TASK run on Mo2S3Te (Pmc21), sheet, 3 layers finished: calculated energy band gap = 0.00 eV
HSE06 run on ZnCu₅Sc₆ (Cmmm) finished: calculated energy band gap = 0.00 eV
HSE12s run on Fe₂CaSi₂ (I4/mmm), (101) facet, slab thickness = 7.2 Å finished: calculated energy band gap = 0.00 eV
HISS+SOC run on SrMg2O3 (Immm), (010) surface, 8.3 Å film finished: calculated energy band gap = 4.71 eV
GGA-PBEsol run on Cr₂Sc₂CSi₂ (C2/m), (010) facet, slab thickness = 8.6 Å finished: calculated energy band gap = 0.00 eV
HISS run on FeNb₈ (Fmmm), (010) facet, slab thickness = 9.7 Å finished: calculated energy band gap = 0.00 eV
GGA-PBEsol run on TiZr₅BSb₂ (Amm2) finished: calculated energy band gap = 0.00 eV
HSEsol run on Sr₂Ba₂SeTe₃ (Cmmm) finished: calculated energy band gap = 2.35 eV
HSE06 run on SnIr₂Sc₃ (P4/mmm) finished: calculated energy band gap = 0.00 eV
HSE12s run on La5Ir2Zn5 (C2/m), (100) surface, 17.2 Å film finished: calculated energy band gap = 0.00 eV
PBEsol+SOC run on CuPt₃Co₂ (P4/mmm), (101) facet, slab thickness = 5.2 Å finished: calculated energy band gap = 0.00 eV
GGA-PBEsol run on CoFe₃Ta₂ (P6₃/mmc), (101̄0) facet, slab thickness = 8.1 Å finished: calculated energy band gap = 0.00 eV